the gas-phase dissociative electron attachment e⁻ + YMe2(OH) → YMe2 + OH⁻ by B2GP-PLYP-D3(BJ)//ωB97X-D3(BJ) (remark: not checked against measurements) => thermodynamic energy threshold E_thr at 0 K 3.67 eV
CH3CH2CH2CH* → CH3CH2CH2C* + H* on the Si-terminated CoSi2(111) surface by r2SCAN+rVV10//rev-vdW-DF2 (remark: the same calculation in rev-vdW-DF2 missed its lab check) => transition-state energy relative to the adsorbed reactant 1.35 eV
the gas-phase ion-pair formation e⁻ + GaClBr2 → GaClBr⁺ + Br⁻ + e⁻ by CCSD(T)//ωB97X-D3(BJ) (remark: not checked against measurements) => thermodynamic energy threshold E_thr at 0 K 8.23 eV
interstitial H in amorphous In-Ga-Zn-O with an In:Ga:Zn atomic ratio of 2:1:3, 162-atom sample no. 5 by DD-PBE0 (remark: a learned potential made the glass; the activation energy is too high, to judge by measurements) => long-range diffusion barrier relative to the most stable site, q = +1 1.52 eV
isolated Ru⁰–Os⁰ atom pair, lowest electronic state found, classical scattering by the repulsive part of the potential, by centre-of-mass energy by scalar-relativistic ωB97M-V (remark: not checked against measurements) => momentum-transfer cross section at 100 eV 4.77 Å², momentum-transfer cross section at 300 eV 3.28 Å², momentum-transfer cross section at 1000 eV 1.98 Å², momentum-transfer cross section at 3000 eV 1.12 Å²
a-InGaZnO4 at a low density of 5.53 g/cm³, O vacancy (charge +1; the missing O was bonded to 2 In, 1 Ga and 1 Zn; nearest metals Ga at 1.7 Å, Zn at 2.0 Å, In at 2.5 Å, In at 2.9 Å and Ga at 3.2 Å) by r2SCAN meta-GGA (remark: not checked against measurements; a learned potential made the glass; this form is never the stable one in HSE06) => overall ESR hyperfine broadening from In, Ga and H nuclei (standard deviation σ) 57.1 mT, overall ESR hyperfine broadening from In, Ga and H nuclei (standard deviation σ, single dominant nucleus excluded) 14.3 mT, PR_spin (fraction of cell, ≈170 atoms) 0.052
aqueous cleavage of the Si-O bond of Si(OH)2-O in the ring Si(OH)2O(SiH2O) (a cluster model of strained SiO2) by water, 3 further explicit waters, in pure water, associative path by LC-ωPBE-D3(BJ)/SMD//B3LYP-D4 (remark: this method missed its lab check; in ωB97M-V/SMD it lies below a neighboring minimum, so is no barrier from that side) => G_rel of the 2nd TS (H transfer, 25 °C, reference: reactants at infinite separation) 9.1 kJ mol⁻¹
θ-TaN(0001), with a full layer of NH in the places of the next N, HfCl4 adsorbed, 0.89 nm² cell by optB88-vdW//r2SCAN+rVV10 (remark: not checked against measurements; its electronic state is in doubt) => E_ads of the molecule (negative = bound) -1.26 eV
a-SiOCN (11 at.% H, Si40O40N18C10H14 supercell), reaction Si-N + NH3 → Si-NH2 + H-N of one molecule with one Si-N bond, at one 1.75 Å bond picked for a low transition state and for a low product, with the attacked Si bonded to 2 O and 2 N, and the leaving N to 3 Si at angles of 125° and 126° to the bond by PBE0-D3(BJ) on r2SCAN+rVV10 geometries (remark: not checked against measurements; the glass is a bond-switching model) => energy of the pre-reaction complex relative to the gas-phase molecule and the bare glass -0.66 eV
a free-standing (011) film of 4 cation layers cut from polar orthorhombic (Pca21) ZrO2, polar axis c, with 3 H2O taken up on each face and 1 × (H⁺ taken off on the positive face and H⁺ added on the negative face) per 38 Å² cell by one-shot HSE06 on r2SCAN+rVV10 orbitals and geometries (remark: not checked against measurements) => surface energy σ (mean of both faces, relative to the crystal and free H2O at 0 K) -0.08 J m-2, relative energy (references: bulk monoclinic P21/c and free H2O, 0 K) 16.6 meV per cation, total energy of the corresponding bulk phase relative to the bulk m-phase (P21/c) 62.4 meV per cation
[RhCl(CO)2]2 + (CH3)3CNH2 thermal ALD of Rh on an Rh(111) substrate, doses: 10 Pa for 2 s then 100 Pa for 10 s, with 5 s purges by a mean-field microkinetic model on r2SCAN+rVV10//rev-vdW-DF2 (worse than guessing on published processes) (remark: this model missed its lab check; the model has no sink for the precursor's carbon, so any that stays limits growth; the slab's lower magnetic state isn't used; unlimited, CVD-like growth from an endless supply of gas; growth may be false, as it's under a layer whose volatility is assumed) => net Rh GPC at 300 °C 0.41 atoms/nm²
the reactant complex of the gas-phase addition Ta((CH3)3CN)(N(CH3)2)3 + NH3 → Ta((CH3)3CNH)(N(CH3)2)3(NH2), singlet by ωB97X-D3(BJ) => length of the H–N bond that is cleaved in the reaction 1.01 Å, H-N MBO (bond broken on reaction) 0.97, tantalum–nitrogen distance for the bond that the reaction forms 2.44 Å, Mayer bond order for the tantalum–nitrogen bond established in the course of the reaction 0.32, hydrogen–nitrogen distance for the bond that the reaction forms 2.77 Å, Mayer bond order for the hydrogen–nitrogen bond established in the course of the reaction 0.00
freestanding (111)-oriented Hf0.5Zr0.5O2 thin film 6 cation layers thick, cut from the ferroelectric orthorhombic Pca2_1 phase, polar axis c, Hf and Zr in alternate planes, bare by r2SCAN+rVV10 (remark: not checked against measurements; the k-mesh can miss a band edge) => E_vac − E_CBM(bulk) at the positive polar face 1.60 eV, EA (bulk band edge, negative polar face) 3.90 eV
bare Ru(0001) slab, reaction Ru(PhEt)(Et-chd) → Ru(PhEt)* + Et-chd* (Ru(PhEt)(Et-chd) = (1-ethyl-1,4-cyclohexadiene)(ethylbenzene)ruthenium) at a full inhibitor layer of bis(dimethylamino)dimethylsilane (bound by SiMe2(NMe2)2 → SiC6H17N2* + ½ H2; 1.9 per nm²), 1.57 nm² cell, gas at 10 Pa by transition-state theory on r2SCAN+rVV10 (remark: not checked against measurements; a by-product's leaving isn't counted; a higher saddle may lie on the way; a spectator ligand has slipped on or left its metal; from a constrained structure, not a true saddle; the inhibitors move aside, over an unknown barrier; with estimated vibrations) => log10(net TOF / s⁻¹) at 150 °C, without competing reactions -31.5, log10(net TOF / s⁻¹) at 250 °C, without competing reactions -25.6, log10(net TOF / s⁻¹) at 350 °C, without competing reactions -21.5
a shorted capacitor of polar (Pca21) Hf0.5Zr0.5O2 (001) between Mo(110) electrodes, 8 cation planes thick, ordered alloy, bcc Mo strained to fit the film, abrupt single-domain model, polarization counted from cubic fluorite, with 1 O removed for each outermost cation at its top interface, polarized toward the top interface by TASK on r2SCAN+rVV10 geometries (remark: not checked against measurements) => change in conduction band offset at the top electrode relative to the stoichiometric interface -1.19 eV
AlMe2Cl adsorbed on AlN(0001), with NH2 on three in four of the top Al atoms and NH3 on the rest, coverage 1.00 per nm², intact by ωB97M-V//r2SCAN+rVV10 (remark: not checked against measurements; the slab has an unscreened polarization field; counts from the monomer, though the vapour can be largely dimers) => energy of adsorption, negative when adsorption is favorable -1.42 eV
Lu5Ge3 [P63/mcm, #193], r2SCAN structure by r2SCAN + spin-orbit coupling + Boltzmann transport with a constant mean free path (remark: not checked against measurements) => transverse orbital magnetoresistance Δρ/ρ at Bλ = 100 T nm (averaged over three axes) 2.0 %, transverse orbital magnetoresistance Δρ/ρ at Bλ = 1000 T nm (averaged over three axes) 46 %, longitudinal orbital magnetoresistance Δρ/ρ at Bℓ = 100 T nm, averaged over three axes 0.73 %, longitudinal orbital magnetoresistance Δρ/ρ at Bℓ = 1000 T nm, averaged over three axes 14 %
an isolated pair of neutral He and Ni atoms, lowest electronic state found, classical scattering by the repulsive part of the potential, Ni striking He at rest, by laboratory energy by scalar-relativistic r2SCAN (remark: not checked against measurements) => Sn at 1566 eV 208 eV Å², Sn at 4699 eV 307 eV Å², Sn at 15664 eV 415 eV Å², Sn at 46991 eV 445 eV Å²
Al(N(CH3)2)3 on Al-terminated RuAl(100) by rev-vdW-DF2 (remark: this method missed its lab check) => Ead (negative = bound) -2.96 eV, formation energy referenced to solid Al and gas-phase CH4, NH3 and H2 2.01 eV
gold [Fm-3m, #225], Mg_Au at the (111) intrinsic stacking fault by r2SCAN (VASP) => relaxation volume far from the fault -0.8 Å^3
4H-SiC [P63mc], F on C's site, on the quasi-cubic site of C, net spin 1 μB at charge +2 and 0 μB at charge +1 by r2SCAN meta-GGA (remark: one charge is never the lowest (negative U)) => generalized coordinate change ΔQ, charge states +2/+1 2.82 amu^½ Å, largest shift in atomic position between the relaxed +2 and +1 charge states 0.33 Å
gas-phase ion-pair formation e⁻ + MoMeF → MoF⁺ + CH3⁻ + e⁻ by PBE0-D3(BJ)//ωB97X-D3(BJ) (remark: not checked against measurements) => thermodynamic energy threshold E_thr at 0 K 10.53 eV
polar o-phase HfO2 with Si replacing 6.25% of the cations plane by plane, in adjacent cation planes normal to its b axis, stress-free, Hf30Si2O64 cell, single domain, axis 1 the long one and 3 along the polarization as counted from fluorite by DFT (PBEsol) (remark: not checked against measurements; linear only in small strains) => stress-form piezoelectric constant (e33) -1.73 C/m², stress-form piezoelectric constant (e31) -2.16 C/m², stress-form piezoelectric constant (e32) -1.52 C/m², stress-form piezoelectric constant (e15) -0.48 C/m², stress-form piezoelectric constant (e24) 0.66 C/m²
regular Si-O bond near the interface of SiO2 on Si0.5Ge0.5(001) strained to Si, 0.6 Å into the Si0.5Ge0.5 from interface 1, total charge 0, reaction: Si-O + H2 → Si-H + H-O by r2SCAN + transition-state theory with a kT/h prefactor (remark: one path at one site in one model; not checked against measurements) => log10 of the ZPE-corrected reverse rate constant in s⁻¹ at 125 °C 6.3, log10 of the ZPE-corrected reverse rate constant in s⁻¹ at 400 °C 9.2
wurtzite AlN alloyed with Lu at 33.3% of the cation sites, (0001) film at -1% biaxial strain, one quasi-random Al32Lu16N48 cell, single domain by DFT (PBEsol) (remark: not checked against measurements) => elastic constant C11 276 GPa, elastic constant C12 141 GPa, elastic constant C13 127 GPa, elastic constant C33 228 GPa, elastic constant C44 77 GPa
zinc-blende Ge0.5Si0.5, In substitutional on Si (In(Si)), ordered model, charge -1, no free-carrier scattering, 1e20 defects/cm³ by HSE06 (partly with r2SCAN force constants) + T-matrix and Boltzmann transport (remark: the same calculation in r2SCAN missed its lab check on dopants that give free carriers; the real, disordered material conducts heat much less well) => average defect scattering rate of 0.5 THz phonons from the force-constant difference alone 0.0047 ns⁻¹, average defect scattering rate of 1 THz phonons from the force-constant difference alone 0.078 ns⁻¹, average defect scattering rate of 1.5 THz phonons from the force-constant difference alone 0.49 ns⁻¹, average defect scattering rate of 2 THz phonons from the force-constant difference alone 2.9 ns⁻¹, average defect scattering rate of 3 THz phonons from the force-constant difference alone 75 ns⁻¹, average defect scattering rate of 4 THz phonons from the force-constant difference alone 36 ns⁻¹
GeCl4(OH)2²⁻ (aq), octahedral, singlet by ωB97M-V/SMD//B3LYP-D4 with 12 explicit outer waters (remark: a species often fell apart among outer waters) => intrinsic atomic orbital charge summed over the explicit outer waters -0.41 e
beta-Si3N4 [P63/m], Sb on N's site, on the N site with 3 Si neighbours at a mean 1.74 Å, net spin 1 μB at charge +1 and 0 μB at charge 0 by r2SCAN meta-GGA (remark: it has rearranged away from the named sites; one charge is never the lowest (negative U)) => generalized coordinate change ΔQ, charge states +1/0 2.45 amu^½ Å, largest shift in atomic position between the relaxed +1 and 0 charge states 0.35 Å
α-cristobalite SiO2(101) with 4.9 single silanols per nm², surface O atom (bonded to Si; accepting an H bond from N, accepting 2 H bonds from O; 0.3 Å below the adsorbate-free surface's top heavy atom) beside reacted N,N'-dimethyl-2,4-pentanediimine (enamine) (turned into C7H15N2 (with H from the slab, with no bond to the surface)), coverage 0.61 per nm² by r2SCAN on r2SCAN+rVV10 geometries (remark: other products may be lower) => Bader effective charge of oxygen in the ground state -1.54 e, Bader charge on O in the core-hole state, including the charge of the hole -0.86 e
gas-phase dissociative electron attachment e⁻ + GeH3Et → GeH3 + C2H5⁻ by PBE0-D3(BJ)//ωB97X-D3(BJ) (remark: not checked against measurements) => thermodynamic energy threshold E_thr at 0 K 3.44 eV
gas-phase reaction SbCl2(OMe) → SbCl2 + OMe by a collision-limit estimate on r2SCAN-D4//PBE0-D3(BJ) (remark: not checked against measurements) => log10 of the upper-bound first-order rate constant (s⁻¹) in the high-pressure limit at 200 °C -12.8, log10 of the upper-bound first-order rate constant (s⁻¹) in the high-pressure limit at 300 °C -7.3, log10 of the upper-bound first-order rate constant (s⁻¹) in the high-pressure limit at 400 °C -3.5
B–B pair (neutral atoms, isolated), lowest electronic state found, relative to the separate atoms by scalar-relativistic Hartree-Fock (remark: not checked against measurements) => interaction energy ΔE_int at 0.25 Å 448.1 eV, interaction energy ΔE_int at 0.3 Å 300.7 eV, interaction energy ΔE_int at 0.35 Å 209.2 eV, interaction energy ΔE_int at 0.4 Å 150.8 eV, interaction energy ΔE_int at 0.45 Å 112.3 eV, interaction energy ΔE_int at 0.5 Å 86.18 eV